First-principles data

optB86b-vdW predicts that NiAs-type ScTe in P63/mmc has a density of states within about 0.2 eV of the Fermi level of 0.862 states/eV per atom. MN15-L gives tetragonal ordered Sn0.25Ge0.75 in P-4m2, tetragonal ((001)-plane biaxial strain: +1%, cell clamped out of plane) a density of states within about 0.2 eV of the Fermi level of 0.021 states/eV per atom.